CH3O adsorbed on Ir(211) precovered with 1.6 hfac per nm² (1.82 nm² cell, hfac: hexafluoroacetylacetonate) was studied in rev-vdW-DF2, where its total net Bader charge summed over the adsorbate atoms equals -0.36 e, its adsorption-induced work function change equals -0.29 eV and its ω_max of the adsorbate (harmonic) equals 3029 cm^-1.
BH₃ on Ru(0001) with 23.6 preadsorbed B atoms per nm² (1.02 nm² cell) was studied in rev-vdW-DF2 (remark: the surface itself rearranges; the layer rearranges into a lower form than its reference; the search may have missed a lower arrangement of the layer), where its total net Bader charge summed over the adsorbate atoms equals -0.21 e, its adsorption-induced work function change equals -0.10 eV and its ω_max of the adsorbate (harmonic) equals 2593 cm^-1.
Within rev-vdW-DF2, Mo((CH3)3CN)2(N(CH3)2)2 adsorbed on Mo(321) precovered with 5.4 Si per nm² (1.67 nm² cell) is found to have a total net Bader charge summed over the adsorbate atoms of -1.85 e, an adsorption-induced work function change of -1.17 eV and an ω_max of the adsorbate (harmonic) of 3122 cm^-1.